## α-quartz silica [No. 154], Li at an interstitial site next to a substitutional Zr impurity at the Si site, ground-state configuration in each charge state
HSE06 results
remark: the supercell may bias an open shell's anisotropy; not checked against measurements
lowest eigenvalue of the elastic dipole tensor in charge state 0 (positive for lattice expansion): 2.1 eV
intermediate eigenvalue of the elastic dipole tensor in charge state 0 (positive for lattice expansion): 6.6 eV
largest principal value of the elastic dipole tensor in charge state 0 (positive for lattice expansion): 19.1 eV

## cubic yttria, substitutional Zr impurity at the Y site next to a substitutional Zr impurity at the Y site, ground-state configuration in each charge state
r2SCAN results
remark: not checked against measurements
lowest eigenvalue of the elastic dipole tensor in charge state 0 (positive for lattice expansion): -12.5 eV
intermediate eigenvalue of the elastic dipole tensor in charge state 0 (positive for lattice expansion): -7.7 eV
largest principal value of the elastic dipole tensor in charge state 0 (positive for lattice expansion): -6.1 eV

## AlN (aluminum nitride), substitutional Zr impurity at the Al site next to a substitutional B impurity at the Al site, ground-state configuration in each charge state
DD-r²SCAN results
remark: not checked against measurements
lowest principal value of the elastic dipole tensor for q = +1, E$_{F}$ = E$_{VBM}$ (positive = expansive): -4.9 eV
intermediate principal component of the defect elastic dipole in charge state +1, Fermi energy at the valence-band maximum, positive for a defect that expands the host: -2.9 eV
highest principal component of the elastic dipole tensor, P$_{max}$ (charge state +1, Fermi level at the valence band maximum, positive for expansion of the host): -0.1 eV

## monoclinic HfO2 [P21/c], Sr on Hf's site next to interstitial H, in its lowest form at each charge
r2SCAN results
remark: not checked against measurements
lowest principal value of the elastic dipole tensor for q = -1, E$_{F}$ = E$_{VBM}$ (positive = expansive): 11.7 eV
intermediate principal component of the defect elastic dipole in charge state -1, Fermi energy at the valence-band maximum, positive for a defect that expands the host: 18.7 eV
highest principal component of the elastic dipole tensor, P$_{max}$ (charge state -1, Fermi level at the valence band maximum, positive for expansion of the host): 26.3 eV

## sinoite (disilicon dinitride oxide), N-on-O antisite defect next to a substitutional C impurity at the N site, ground-state configuration in each charge state
HSE06 results
remark: not checked against measurements
lowest eigenvalue of the elastic dipole tensor in charge state 0 (positive for lattice expansion): -16.3 eV
intermediate eigenvalue of the elastic dipole tensor in charge state 0 (positive for lattice expansion): 2.0 eV
largest principal value of the elastic dipole tensor in charge state 0 (positive for lattice expansion): 10.9 eV

## anatase (titanium dioxide), Cr at an interstitial site, ground-state configuration along the migration path
PBEsol results
remark: a rival form or path lies close; the supercell may bias an open shell's anisotropy; not checked against measurements
lowest principal value of the elastic dipole tensor for q = +3, E$_{F}$ = E$_{VBM}$ (positive = expansive): 10.8 eV
intermediate principal component of the defect elastic dipole in charge state +3, Fermi energy at the valence-band maximum, positive for a defect that expands the host: 16.4 eV
highest principal component of the elastic dipole tensor, P$_{max}$ (charge state +3, Fermi level at the valence band maximum, positive for expansion of the host): 16.4 eV

## InP (indium phosphide), substitutional S impurity at the P site next to a substitutional Be impurity at the In site, ground-state configuration in each charge state
HSE06 results
lowest eigenvalue of the elastic dipole tensor in charge state 0 (positive for lattice expansion): -10.6 eV
intermediate eigenvalue of the elastic dipole tensor in charge state 0 (positive for lattice expansion): -10.6 eV
largest principal value of the elastic dipole tensor in charge state 0 (positive for lattice expansion): -9.7 eV

## rhombohedral perovskite LAO, substitutional Si impurity at the Al site next to a substitutional N impurity at the O site, ground-state configuration in each charge state
DD-r²SCAN results
remark: rough, as the host's stress is far from linear; not checked against measurements
lowest eigenvalue of the elastic dipole tensor in charge state 0 (positive for lattice expansion): -5.9 eV
intermediate eigenvalue of the elastic dipole tensor in charge state 0 (positive for lattice expansion): -4.5 eV
largest principal value of the elastic dipole tensor in charge state 0 (positive for lattice expansion): -0.8 eV

## α-aluminum oxide [No. 167], substitutional Zr impurity at the Al site next to a substitutional Y impurity at the Al site, ground-state configuration in each charge state
r2SCAN results
remark: the supercell may bias an open shell's anisotropy; not checked against measurements
lowest principal value of the elastic dipole tensor for q = -1, E$_{F}$ = E$_{VBM}$ (positive = expansive): 35.2 eV
intermediate principal component of the defect elastic dipole in charge state -1, Fermi energy at the valence-band maximum, positive for a defect that expands the host: 48.0 eV
highest principal component of the elastic dipole tensor, P$_{max}$ (charge state -1, Fermi level at the valence band maximum, positive for expansion of the host): 57.9 eV

## Si (silicon), substitutional Se dopant next to a substitutional Au dopant, ground-state configuration in each charge state
HSE06 results
lowest eigenvalue of the elastic dipole tensor in charge state 0 (positive for lattice expansion): -0.4 eV
intermediate eigenvalue of the elastic dipole tensor in charge state 0 (positive for lattice expansion): 7.2 eV
largest principal value of the elastic dipole tensor in charge state 0 (positive for lattice expansion): 8.5 eV

## bixbyite indium(III) oxide [No. 206], substitutional Ga impurity at the In site, ground-state configuration in each charge state
r2SCAN results
remark: not checked against measurements
lowest eigenvalue of the elastic dipole tensor in charge state 0 (positive for lattice expansion): -9.6 eV
intermediate eigenvalue of the elastic dipole tensor in charge state 0 (positive for lattice expansion): -9.6 eV
largest principal value of the elastic dipole tensor in charge state 0 (positive for lattice expansion): -7.8 eV

## monoclinic ZrO2 [P21/c], Ge on Zr's site next to Ti on Zr's site, in its lowest form at each charge
r2SCAN results
remark: the pair may not be bound; the supercell may bias an open shell's anisotropy; not checked against measurements
lowest principal value of the elastic dipole tensor for q = -3, E$_{F}$ = E$_{VBM}$ (positive = expansive): 3.0 eV
intermediate principal component of the defect elastic dipole in charge state -3, Fermi energy at the valence-band maximum, positive for a defect that expands the host: 8.0 eV
highest principal component of the elastic dipole tensor, P$_{max}$ (charge state -3, Fermi level at the valence band maximum, positive for expansion of the host): 19.7 eV

## cassiterite (tin dioxide), substitutional Sc impurity at the Sn site, ground-state configuration in each charge state
HSE06 results
remark: the supercell may bias an open shell's anisotropy; not checked against measurements
lowest eigenvalue of the elastic dipole tensor in charge state 0 (positive for lattice expansion): 1.4 eV
intermediate eigenvalue of the elastic dipole tensor in charge state 0 (positive for lattice expansion): 4.0 eV
largest principal value of the elastic dipole tensor in charge state 0 (positive for lattice expansion): 7.0 eV

## cubic diamond (carbon), substitutional Be dopant next to a substitutional As dopant, ground-state configuration in each charge state
HSE06 results
lowest principal value of the elastic dipole tensor for q = +1, E$_{F}$ = E$_{VBM}$ (positive = expansive): 5.7 eV
intermediate principal component of the defect elastic dipole in charge state +1, Fermi energy at the valence-band maximum, positive for a defect that expands the host: 44.4 eV
highest principal component of the elastic dipole tensor, P$_{max}$ (charge state +1, Fermi level at the valence band maximum, positive for expansion of the host): 44.4 eV

## GaN (gallium nitride), substitutional Zn impurity at the Ga site next to a substitutional Mn impurity at the Ga site, ground-state configuration in each charge state
DD-r²SCAN results
remark: not checked against measurements
lowest eigenvalue of the elastic dipole tensor in charge state 0 (positive for lattice expansion): -1.2 eV
intermediate eigenvalue of the elastic dipole tensor in charge state 0 (positive for lattice expansion): 0.1 eV
largest principal value of the elastic dipole tensor in charge state 0 (positive for lattice expansion): 5.8 eV

## diamond-cubic Ge [Fd-3m], Al on Ge's site next to interstitial F, in its lowest form at each charge
r2SCAN results
lowest principal value of the elastic dipole tensor for q = -2, E$_{F}$ = E$_{VBM}$ (positive = expansive): 0.9 eV
intermediate principal component of the defect elastic dipole in charge state -2, Fermi energy at the valence-band maximum, positive for a defect that expands the host: 6.9 eV
highest principal component of the elastic dipole tensor, P$_{max}$ (charge state -2, Fermi level at the valence band maximum, positive for expansion of the host): 6.9 eV

## zinc-blende SiGe [F-43m], interstitial vanadium (V, which isn't a vacancy), an ordered alloy, in the lowest form on its migration path
PBEsol results
remark: not checked against measurements
lowest eigenvalue of the elastic dipole tensor in charge state 0 (positive for lattice expansion): 0.5 eV
intermediate eigenvalue of the elastic dipole tensor in charge state 0 (positive for lattice expansion): 0.5 eV
largest principal value of the elastic dipole tensor in charge state 0 (positive for lattice expansion): 1.7 eV

## rutile germania, substitutional vanadium impurity at the Ge site, ground-state configuration in each charge state
r2SCAN results
remark: not checked against measurements
lowest principal value of the elastic dipole tensor for q = +1, E$_{F}$ = E$_{VBM}$ (positive = expansive): -0.8 eV
intermediate principal component of the defect elastic dipole in charge state +1, Fermi energy at the valence-band maximum, positive for a defect that expands the host: 0.5 eV
highest principal component of the elastic dipole tensor, P$_{max}$ (charge state +1, Fermi level at the valence band maximum, positive for expansion of the host): 5.2 eV

## β-gallium(III) oxide, substitutional Mg impurity at the Ga site next to a substitutional Al impurity at the Ga site, ground-state configuration in each charge state
DD-r²SCAN results
remark: the supercell may bias an open shell's anisotropy; not checked against measurements
lowest principal value of the elastic dipole tensor for q = +1, E$_{F}$ = E$_{VBM}$ (positive = expansive): 0.7 eV
intermediate principal component of the defect elastic dipole in charge state +1, Fermi energy at the valence-band maximum, positive for a defect that expands the host: 2.8 eV
highest principal component of the elastic dipole tensor, P$_{max}$ (charge state +1, Fermi level at the valence band maximum, positive for expansion of the host): 5.1 eV

## ZnO (zinc oxide), Pt at an interstitial site, ground-state configuration along the migration path
HSE06 results
remark: a rival form or path lies close; the supercell may bias an open shell's anisotropy; not checked against measurements
lowest principal value of the elastic dipole tensor for q = +1, E$_{F}$ = E$_{VBM}$ (positive = expansive): 17.0 eV
intermediate principal component of the defect elastic dipole in charge state +1, Fermi energy at the valence-band maximum, positive for a defect that expands the host: 18.8 eV
highest principal component of the elastic dipole tensor, P$_{max}$ (charge state +1, Fermi level at the valence band maximum, positive for expansion of the host): 26.1 eV

## zircon-type hafnium silicate, H at an interstitial site next to a substitutional Al impurity at the Si site, ground-state configuration in each charge state
HSE06 results
remark: the supercell may bias an open shell's anisotropy; not checked against measurements
lowest principal value of the elastic dipole tensor for q = +1, E$_{F}$ = E$_{VBM}$ (positive = expansive): 6.6 eV
intermediate principal component of the defect elastic dipole in charge state +1, Fermi energy at the valence-band maximum, positive for a defect that expands the host: 7.6 eV
highest principal component of the elastic dipole tensor, P$_{max}$ (charge state +1, Fermi level at the valence band maximum, positive for expansion of the host): 14.3 eV

## 4H-SiC [P63mc], Ga on Si's site next to Ga on Si's site, in its lowest form at each charge
DD-r²SCAN results
remark: not checked against measurements
lowest principal value of the elastic dipole tensor for q = -1, E$_{F}$ = E$_{VBM}$ (positive = expansive): 3.9 eV
intermediate principal component of the defect elastic dipole in charge state -1, Fermi energy at the valence-band maximum, positive for a defect that expands the host: 15.1 eV
highest principal component of the elastic dipole tensor, P$_{max}$ (charge state -1, Fermi level at the valence band maximum, positive for expansion of the host): 19.0 eV

## β-Si3N4 [P63/m], Ge on Si's site next to Hf on Si's site, in its lowest form at each charge
DD-r²SCAN results
remark: not checked against measurements
lowest principal value of the elastic dipole tensor for q = -2, E$_{F}$ = E$_{VBM}$ (positive = expansive): 9.6 eV
intermediate principal component of the defect elastic dipole in charge state -2, Fermi energy at the valence-band maximum, positive for a defect that expands the host: 26.7 eV
highest principal component of the elastic dipole tensor, P$_{max}$ (charge state -2, Fermi level at the valence band maximum, positive for expansion of the host): 43.4 eV

## ZrSiO$_{4}$ (zirconium silicate) [No. 141], missing Si atom next to a substitutional F impurity at the O site, ground-state configuration in each charge state
DD-r²SCAN results
remark: not checked against measurements
lowest principal value of the elastic dipole tensor for q = -3, E$_{F}$ = E$_{VBM}$ (positive = expansive): 10.8 eV
intermediate principal component of the defect elastic dipole in charge state -3, Fermi energy at the valence-band maximum, positive for a defect that expands the host: 13.2 eV
highest principal component of the elastic dipole tensor, P$_{max}$ (charge state -3, Fermi level at the valence band maximum, positive for expansion of the host): 21.3 eV

## HfZrO$_{4}$ (HZO) [No. 7], substitutional W impurity at the Hf site next to a substitutional La impurity at the Hf site, chemically ordered alloy, most stable configuration at every charge state
r2SCAN results
remark: the supercell may bias an open shell's anisotropy; not checked against measurements
lowest principal value of the elastic dipole tensor for q = -1, E$_{F}$ = E$_{VBM}$ (positive = expansive): 12.9 eV
intermediate principal component of the defect elastic dipole in charge state -1, Fermi energy at the valence-band maximum, positive for a defect that expands the host: 16.1 eV
highest principal component of the elastic dipole tensor, P$_{max}$ (charge state -1, Fermi level at the valence band maximum, positive for expansion of the host): 22.1 eV

## MgO (magnesium oxide), substitutional N impurity at the O site next to a substitutional Al impurity at the Mg site, ground-state configuration in each charge state
r2SCAN results
remark: the pair may not be bound; the supercell may bias an open shell's anisotropy; not checked against measurements
lowest principal value of the elastic dipole tensor for q = +2, E$_{F}$ = E$_{VBM}$ (positive = expansive): 1.8 eV
intermediate principal component of the defect elastic dipole in charge state +2, Fermi energy at the valence-band maximum, positive for a defect that expands the host: 3.1 eV
highest principal component of the elastic dipole tensor, P$_{max}$ (charge state +2, Fermi level at the valence band maximum, positive for expansion of the host): 3.1 eV

## GaSb (gallium antimonide), H at an interstitial site next to a missing Ga atom, ground-state configuration in each charge state
HSE06 results
remark: not checked against measurements
lowest principal value of the elastic dipole tensor for q = -2, E$_{F}$ = E$_{VBM}$ (positive = expansive): -4.9 eV
intermediate principal component of the defect elastic dipole in charge state -2, Fermi energy at the valence-band maximum, positive for a defect that expands the host: -3.7 eV
highest principal component of the elastic dipole tensor, P$_{max}$ (charge state -2, Fermi level at the valence band maximum, positive for expansion of the host): -3.7 eV

## GaAs (gallium arsenide), substitutional Zn impurity at the Ga site next to an As-on-Ga antisite defect, ground-state configuration in each charge state
DD-r²SCAN results
lowest eigenvalue of the elastic dipole tensor in charge state 0 (positive for lattice expansion): 1.7 eV
intermediate eigenvalue of the elastic dipole tensor in charge state 0 (positive for lattice expansion): 3.5 eV
largest principal value of the elastic dipole tensor in charge state 0 (positive for lattice expansion): 3.8 eV

## sphalerite (zinc sulphide), substitutional Al impurity at the Zn site next to a substitutional Al impurity at the Zn site, ground-state configuration in each charge state
DD-r²SCAN results
remark: not checked against measurements
lowest eigenvalue of the elastic dipole tensor in charge state 0 (positive for lattice expansion): -1.5 eV
intermediate eigenvalue of the elastic dipole tensor in charge state 0 (positive for lattice expansion): 1.1 eV
largest principal value of the elastic dipole tensor in charge state 0 (positive for lattice expansion): 1.6 eV

## hexagonal lanthana, H at an interstitial site next to a substitutional Hf impurity at the La site, ground-state configuration in each charge state
HSE06 results
remark: not checked against measurements
lowest eigenvalue of the elastic dipole tensor in charge state 0 (positive for lattice expansion): -3.4 eV
intermediate eigenvalue of the elastic dipole tensor in charge state 0 (positive for lattice expansion): -0.6 eV
largest principal value of the elastic dipole tensor in charge state 0 (positive for lattice expansion): 4.0 eV

## wurtzite beryllium oxide [No. 186], missing Be atom next to a substitutional F impurity at the O site, ground-state configuration in each charge state
DD-r²SCAN results
remark: not checked against measurements
lowest principal value of the elastic dipole tensor for q = -1, E$_{F}$ = E$_{VBM}$ (positive = expansive): 0.6 eV
intermediate principal component of the defect elastic dipole in charge state -1, Fermi energy at the valence-band maximum, positive for a defect that expands the host: 6.9 eV
highest principal component of the elastic dipole tensor, P$_{max}$ (charge state -1, Fermi level at the valence band maximum, positive for expansion of the host): 7.6 eV

## GaP (gallium phosphide), missing P atom next to a substitutional Mg impurity at the Ga site, ground-state configuration in each charge state
r2SCAN results
remark: not checked against measurements
lowest principal value of the elastic dipole tensor for q = -1, E$_{F}$ = E$_{VBM}$ (positive = expansive): -10.2 eV
intermediate principal component of the defect elastic dipole in charge state -1, Fermi energy at the valence-band maximum, positive for a defect that expands the host: -9.3 eV
highest principal component of the elastic dipole tensor, P$_{max}$ (charge state -1, Fermi level at the valence band maximum, positive for expansion of the host): -0.3 eV